[r2SCAN] 1H-AlCaSi: least plasma energy over polarisations = 3.56 eV, share of sunlight that a flat surface absorbs = 55 %, plasmonic quality −ε1/ε2 at 350 nm = 0.00, reflectance at 350 nm = 50 %, transmittance of daylight through a film 10 nm thick = 43 %, contrast of the reflectance between polarisations at 350 nm = 23 points
[r2SCAN] KTcO3 in Pm-3m: least plasma energy over polarisations = 4.11 eV, share of sunlight that a flat surface absorbs = 45 %, share of daylight that a film 20 nm thick passes = 76 %
[r2SCAN] YSe2S in Cmcm: least plasma energy over polarisations = 0.32 eV, share of sunlight that a flat surface absorbs = 35 %, plasmonic quality −ε1/ε2 at 633 nm = 4.20, reflectance at 633 nm = 69 %, transmittance of daylight through a film 10 nm thick = 75 %
[r2SCAN] NbHfS4 in P2/m, wavelength: 633, thickness: 10: least plasma energy over polarisations = 0.88 eV, width of the clear window above the lowest plasmon = 0.04 eV, reflectance at 633 nm = 32 %, plasmonic quality −ε1/ε2 at 633 nm = 0.00, lightness L* = 64, redness a* = -4